ωB97M-V/SMD//B3LYP-D4 predicts that the aqueous cleavage of the Al-As bond of AlCl2(H2O)-AsH2 (a cluster model of AlAs) by H3PO4 (3 further explicit waters, etchant at 1 mol/L, a path on which the metal first binds the new group) (remark: this method missed its lab check; includes the metal's uptake of water; the metal may hold too few waters) has a G(product complex) − G(separated reactants) at 25 °C of -115.1 kJ mol⁻¹. ωB97M-V/C-PCM//B3LYP-D4 predicts that the aqueous oxidation of the Si-Si bond of SiH2(NH2)-SiH3 (a cluster model of silicon-rich nitride) by HO2⁻ (3 further explicit waters, etchant at 1 mol/L, multistep oxidation) (remark: this method missed its lab check) has a G(product complex) − G(separated reactants) at 25 °C of -536.1 kJ mol⁻¹. LC-ωPBE-D3(BJ)/SMD//B3LYP-D4 predicts that the aqueous cleavage of the Ge-Ge bond of Ge(GeH3)(OH)2-GeH3 (a cluster model of germanium) by F⁻ (2 further explicit waters, etchant at 1 mol/L, associative path) (remark: this method missed its lab check) has a G(product complex) − G(separated reactants) at 25 °C of 12.6 kJ mol⁻¹. LC-ωPBE-D3(BJ)/SMD//B3LYP-D4 gives the breaking of the Si-Ge bond in a cluster model of SiGe, Si(OH)$_3$-Ge(GeH$_3$)$_3$, on reaction with HF$_2$⁻ in the aqueous phase (3 further explicit waters, etchant at 1 mol/L, associative path) (remark: this method missed its lab check) a G(product complex) − G(separated reactants) at 25 °C of -74.5 kJ mol⁻¹.